DFT results

formula & space group & functional & total magnetic moment per atom [μB/atom] \\
\hline
Ba$_3$CoMnO$_6$ & R$\bar{3}$c & r2SCAN & 0.36 \\